Within HSE06, CuPt-ordered GaAlAs2 (R3m) is found to have a calculated smallest valence-to-conduction band separation at the same k-point of 1.72 eV.